A Zn interstitial defect (Zn_i) in α-quartz silica (P3_221) (μ_i = μ_i(pure element) for every species) was studied in rev-vdW-DF2 with HSE06 band edges (remark: a lower state may be missing; an unsure finite-size correction; not checked against measurements), where its formation energy with Fermi level in mid gap equals 2.60 eV and its most stable charge with Fermi level in mid gap equals 2 e.
The recoil ejection of O from the surface of initially bare TiN(100), then modified (N replaced by O: 2.8 per nm²) (O knocked outward at 0° to the surface normal, starting 0.14 Å below the highest atom, 5 O-Ti bonds to the substrate, 0.71 nm² supercell at 0 K) was studied in r2SCAN (remark: not checked against measurements), where its frozen-atom removal energy (to take neutral O far away with every atom frozen) equals 8.09 eV.
Within r2SCAN, interstitial La in a-SiOₓ with stoichiometry parameter x = 1.5 (in charge state +1, mean value across supercells) (remark: the glass is a bond-switching model) is found to have a net spin moment (at the transition state of migration) of 0 μB, a distance from La to its nearest atom (at the transition state of migration) of 1.96 Å and a strain energy of the glass (at the transition state of migration) of 7.25 eV.
Within HSE06 on r2SCAN geometries, an O atom (bonded to 3 Ga; 3.28 Å from the defect) at interstitial H (charge +1; as a hydroxyl; nearest metals Ga at 2.2 Å, Ga at 2.5 Å, Ga at 2.7 Å, In at 2.8 Å and Ga at 3.3 Å) in amorphous InGaZnO_x (In/Ga/Zn molar ratio 2/2/1) (remark: such values missed their lab check; a learned potential made the glass) is found to have a quadrupole coupling C_Q of ¹⁷O of 4.61 MHz.
a slab model of the orthorhombic Pca21 Hf0.5Zr0.5O2 (101) surface (free-standing, 8 cation layers) (P along c, Hf and Zr ordered on alternate planes, F⁻ adsorption on the positive side and F-for-O substitution on the negative side, 2 of each per 37 Å²) was studied in r2SCAN+rVV10 (remark: not checked against measurements; it may have no barrier to the lower form; only metastable), where its mean cation Bader charge in cation layer 7 (counted from the polarization's positive face) equals 2.68 e and its mean cation Bader charge in cation layer 8 (counted from the polarization's positive face) equals 2.62 e.
Within r2SCAN, AlN (wurtzite), Ca content 8.33% and Zr content 8.33% of cation sites ((0001) layer biaxially strained by +1%, one Al40Ca4Zr4N48 quasirandom cell, no configurational averaging) (remark: the same calculation in r2SCAN+rVV10 missed its lab check) is found to have an optical permittivity perpendicular to c of 4.68 and an optical permittivity along c of 4.89.
the gas-phase dissociative electron attachment e⁻ + MoCl4(PMe3)2 → MoCl4(PMe3)⁻ + PMe3 was studied in B2GP-PLYP-D3(BJ)//ωB97X-D3(BJ) (remark: not checked against measurements), where its thermochemical threshold energy at 0 K equals -1.06 eV.
Within r2SCAN, an In atom (bonded to 6 O; 2.55 Å from the defect) at an O vacancy holding one H (charge +1; as H on metal; the missing O was bonded to 2 In and 2 Zn; nearest metals Zn at 1.8 Å, Zn at 1.9 Å, In at 2.0 Å, In at 2.6 Å and In at 3.7 Å) in amorphous InGaZnO_x (In/Ga/Zn molar ratio 4/2/3) (remark: such values missed their lab check, which had only other elements; a learned potential made the glass) is found to have a quadrupole coupling C_Q of ¹¹⁵In of -226 MHz and a field-gradient asymmetry η of 0.60.
Within r2SCAN+rVV10, polar Pca2₁ ZrO2 with cation-site Nb and anion-site N fractions of 6.25% and 3.12% respectively (0 GPa, Zr30Nb2O62N2 quasirandom supercell, single configuration, single domain, 1-axis on the long axis, 3-axis on the polarization vector as defined from cubic fluorite) (remark: not checked against measurements) is found to have a piezoelectric constant e33 of -1.69 C/m², a piezoelectric constant e31 of -2.09 C/m², a piezoelectric constant e32 of -2.16 C/m², a piezoelectric constant e15 of -0.35 C/m² and a piezoelectric constant e24 of 0.82 C/m².
An O atom (bonded to 2 Si at 1.60 to 1.62 Å with an angle of 166°; 0.9 Å into the amorphous SiO2 from the interface at the Si face (0001) of 4H-SiC) in a stack of SiO2/4H-SiC structure with polar interfaces was studied in HSE06 ΔSCF (remark: atoms' shifts narrowly missed their lab check; one small model of the interface), where its core-level O 1s binding-energy shift (relative to the mean line inside the amorphous SiO2) equals -0.59 eV.
Within B2GP-PLYP-D3(BJ)//ωB97X-D3(BJ), the gas-phase dissociative electron attachment e⁻ + Mn(MeCp)(CO)3 → Mn(MeCp)(CO)2⁻ + CO (remark: not checked against measurements; the double hybrid and the other functionals disagree; spin-contaminated) is found to have a thermochemical threshold energy at 0 K of 2.42 eV.
the reaction RuO(PhEt)* → Ru(PhEt)* + O* on Ru(10-15) (PhEt: ethylbenzene) was studied in r2SCAN+rVV10//rev-vdW-DF2 (remark: the same calculation in rev-vdW-DF2 missed its lab check; the barrier may be too low, as DFT didn't follow the whole path), where its activation barrier from the adsorbed reactant equals 0.15 eV.
Within PBEsol ΔSCF on r2SCAN+rVV10 geometries, an F atom (bonded to Mo; F-Mo 1.83 Å; one of 2 alike) of intact adsorbed MoF6 on hydroxylated (-111) surface of monoclinic HfO2 with 2.3 terminal and 2.3 bridging OH groups per nm² (adsorbed at an areal density of 0.76/nm²) (remark: not checked against measurements; partly dissociated, with a bond stretched by over 18%) is found to have a core-level F 1s binding-energy shift (relative to F bonded to Mo in gaseous MoF6) of -3.07 eV.
The reaction Ge-O + H2 → Ge-H + H-O of one molecule with one Ge-O bond in amorphous GeO2 (at one 1.74 Å bond picked as typical, with the attacked Ge bonded to 4 O, and the leaving O to 2 Ge at an angle of 126° to the bond) was studied in r2SCAN+rVV10 (remark: a learned potential made the glass), where its calculated gap of the cell at Γ (before the molecule comes) equals 3.80 eV and its calculated gap of the cell at Γ (with the molecule beside it, before it reacts) equals 3.83 eV.
Within rev-vdW-DF2, the band of the Mo-O stretch of O bonded to Mo and Si (mixed with the Si-O stretch of O bonded to Mo and Si; motion of the slab's own bonds; one mode per cell) at the reacting site after the step O-H* + MoO2Cl2 → O-MoO2Cl* + HCl on Si(100)-(2×1), with one OH and one H on each dimer, and every OH on the same side of the row (1.2 nm² cell) (remark: the product may have lower forms) is found to have a mean length of the stretching bonds of 1.860 Å.
Within ωB97M-V//ωB97X-D3(BJ), an intermediate of the gas-phase ligand exchange Co(tmeda)Cl2 + BH3 → CoH(tmeda)Cl + BH2Cl (quartet, with both the old and the new bonds; tmeda: tetramethylethylenediamine) (remark: not checked against measurements) is found to have an enthalpy at 298 K relative to the separated reactants of -72.2 kJ/mol.
Within PBE0-D3(BJ)/SMD//B3LYP-D4, the aqueous cleavage of the Si-O bond of Si(OH)3-OC2H5 (a cluster model of deposited SiO2) by F⁻ (3 further explicit waters, etchant at 1 mol/L, associative path) (remark: this method missed its lab check) is found to have a Gibbs energy of the reactant complex relative to the separated reactants (25 °C) of 7.8 kJ/mol, a Gibbs energy of the first transition state relative to the separated reactants (Si-F forms, 25 °C) of 45.7 kJ/mol, a Gibbs energy of the intermediate relative to the separated reactants (adduct, 25 °C) of 32.1 kJ/mol, a Gibbs energy of the second transition state relative to the separated reactants (Si-O breaks and 2 H transfers, 25 °C) of 72.5 kJ/mol and a Gibbs energy of the product complex relative to the separated reactants (25 °C) of 20.1 kJ/mol.
the reaction Zn(N(CH3)2)(C2H5)* → Zn(N(CH3)2)* + C2H5* on Mo(110) was studied in harmonic transition-state theory on r2SCAN+rVV10//rev-vdW-DF2 (remark: the same calculation in rev-vdW-DF2 missed its lab check on barriers), where its log10 of the forward rate constant in s⁻¹ (200 °C) equals 9.6, its log10 of the forward rate constant in s⁻¹ (300 °C) equals 9.9, its log10 of the forward rate constant in s⁻¹ (400 °C) equals 10.1, its log10 of the backward rate constant in s⁻¹ (300 °C, per site at unit coverages) equals 4.7 and its log10 of the reaction probability per collision from the gas (300 °C) equals 0.0.
the reaction of the HF2⁻ anion with Ge(OH)2F–OGe(OH)3 (model compound for GeO2) that cleaves the Ge–O linkage in water (3 added explicit waters, c(etchant) = 1 mol/L, along the associative path) was studied in ωB97M-V/SMD//B3LYP-D4 (remark: this method missed its lab check), where its gas-phase electronic part of the Gibbs energy barrier at 25 °C equals 99.8 kJ/mol, its continuum solvation part of the Gibbs energy barrier at 25 °C equals -66.4 kJ/mol, its zero-point part of the Gibbs energy barrier at 25 °C equals -3.4 kJ/mol, its thermal enthalpy part of the Gibbs energy barrier at 25 °C equals -1.5 kJ/mol and its entropic (-TΔS) part of the Gibbs energy barrier at 25 °C equals 4.5 kJ/mol.
Within RPBE on r2SCAN+rVV10 geometries, one Ir atom on a substrate-free GaSe single layer with an isolated Se vacancy in the uppermost Se plane (remark: not checked against measurements; a trap on the path costs more to leave; from below, a trap on the path costs more to leave; assumes that the spin changes freely; leaving the opening costs more) is found to have a barrier to pass through the sheet from where it lands (from above) of 3.80 eV and a barrier to pass through the sheet from where it lands (from below) of 0.22 eV.
Within scalar-relativistic Hartree-Fock, a single gas-phase pair of neutral P and Bi atoms (lowest-energy state found, with respect to the isolated atoms) (remark: not checked against measurements; lacks spin-orbit coupling, which matters here) is found to have an interaction energy (1 Å apart) of 158.7 eV, an interaction energy (1.1 Å apart) of 105.5 eV, an interaction energy (1.2 Å apart) of 71.34 eV, an interaction energy (1.3 Å apart) of 48.46 eV, an interaction energy (1.4 Å apart) of 32.64 eV and an interaction energy (1.5 Å apart) of 21.55 eV.
The reaction O-H* + MoO2Cl2 → O-MoO2Cl* + HCl (first ligand exchange) on 4H-SiC(0001), with one OH on each top Si atom (0.98 nm² surface cell) was studied in transition-state theory on HSE06-D3(BJ)//r2SCAN+rVV10 (remark: r2SCAN+rVV10 missed its lab check on barriers; a higher saddle may lie on the way; on the hexagonally stacked one of this polytype's two terraces), where its log10 of the rate constant of crossing the barrier in s⁻¹ (from the adsorbed state, 300 °C) equals 5.5 and its log10 of the rate constant of crossing the barrier in s⁻¹ (from the adsorbed state, 400 °C) equals 6.3.
Within rev-vdW-DF2//r2SCAN+rVV10, the reaction Cl* + Si2H6 → H* + SiH2(SiH3)Cl on 2×1 reconstruction of the Si0.5Ge0.5 (100) surface terminated with one chlorine per dimerized atom (1.22 nm² supercell) (remark: not checked against measurements; one random arrangement of the alloy) is found to have a reaction energy (from the separated reactants to the adsorbed products) of -0.15 eV, a reaction energy (from the separated reactants to the separated products) of 0.00 eV and a desorption energy of the gaseous product of 0.15 eV.
Within transition-state theory on rev-vdW-DF2//r2SCAN+rVV10 (no better than guessing on published processes), the initial uptake of Mo(CO)6 after the inhibitor benzotriazole (100 Pa; a full layer wherever it stays) on bare Mo(110) versus amorphous Si3N4 with 4.3 NH2 and 4.3 NH per nm² (gas-phase precursor at a pressure of 10 Pa) (remark: this method missed its lab check on sticking probabilities; first steps on ideal surfaces, not a film's selectivity; one patch of a glass that a learned potential made; the limits are for a further step that takes 1 s or no time; the slab has a lower form; this approach missed its lab check on selectivity; uptake on Mo(110) is rough) is found to have a lower limit of log10 of the uptake rate on Mo(110) over that on Si3N4 (250 °C) of 14.3, a lower limit of log10 of the uptake rate on Mo(110) over that on Si3N4 (350 °C) of 9.6, a upper limit of log10 of the uptake rate on Mo(110) over that on Si3N4 (250 °C) of 17.7 and a upper limit of log10 of the uptake rate on Mo(110) over that on Si3N4 (350 °C) of 15.2.